SiSn (P3m1), +1.2% biaxial strain in the (10-10) plane
functional: GGA-PBEsol
DOS near EF (about ±0.2 eV): 0.196 states/eV per atom
free-carrier plasma energy averaged over all directions: 2.297 eV
bulk resistivity × MFP, directional mean: 50.47 10⁻¹⁶ Ω m²
strain-induced change in total energy: 2.175 meV per atom
direction-averaged in-plane stress σip (positive for tension): 1.187 GPa

TiAu₄ (I4/m, no. 87), under uniaxial strain of -0.75% in the [100] direction
functional: HSE06
DOS near EF (about ±0.2 eV): 0.356 states/eV per atom
strain-induced change in total energy: 0.297 meV per atom
stress along the uniaxial loading direction (positive for tension): -0.525 GPa

ordered Ge₀.₅Sn₀.₅S₁.₅Te₀.₅ (P3m1, no. 156), -0.5% isotropic strain within the (0001) plane
functional: r2SCAN+D3(BJ)
DOS near EF (about ±0.2 eV): 0.278 states/eV per atom
strain-induced change in total energy: 0.507 meV per atom
direction-averaged in-plane stress σip (positive for tension): -0.717 GPa

TaMo₃C₂N₂ (P3m1, no. 156)
functional: HSE06
DOS near EF (about ±0.2 eV): 0.257 states/eV per atom

Ni₆BSn₂ (Fm-3m, no. 225)
functional: r2SCAN+rVV10
DOS near EF (about ±0.2 eV): 0.618 states/eV per atom

α-SnO, under uniaxial strain of -1% in the [110] direction
functional: r2SCAN+D3(BJ)
DOS near EF (about ±0.2 eV): 0.031 states/eV per atom
strain-induced change in total energy: 1.043 meV per atom
stress along the uniaxial loading direction (positive for tension): -1.927 GPa

CsCl-type RhAl
functional: optB88-vdW
DOS near EF (about ±0.2 eV): 0.336 states/eV per atom
average Fermi velocity: 4.602 10⁵ m/s

WMo₂ (Fd-3m, no. 227), cell parameters taken from WCr₂
functional: r2SCAN+rVV10
DOS near EF (about ±0.2 eV): 0.876 states/eV per atom

MgNi₃S₄ (P-43m, no. 215), sheared by +3% between the [001] and [110] axes
functional: r²SCAN
DOS near EF (about ±0.2 eV): 0.791 states/eV per atom
strain-induced change in total energy: 1.145 meV per atom
shear stress τ: 0.718 GPa

W₂TaMo₃ (P2/m, no. 10)
functional: GGA-PBEsol
DOS near EF (about ±0.2 eV): 0.424 states/eV per atom
Hill shear modulus: 129.4 GPa
E_Hill: 336.7 GPa
free-carrier plasma energy averaged over all directions: 7.329 eV
bulk resistivity × MFP, directional mean: 8.326 10⁻¹⁶ Ω m²
isotropic Poisson ratio (VRH): 0.301

GaAlNAs (R3m, no. 160), cell parameters taken from GaAlNP
functional: GGA-PBEsol
DOS near EF (about ±0.2 eV): 0.148 states/eV per atom

ThCr2Si2-type SrCo₂Si₂ (I4/mmm, no. 139)
functional: LDA
DOS near EF (about ±0.2 eV): 0.513 states/eV per atom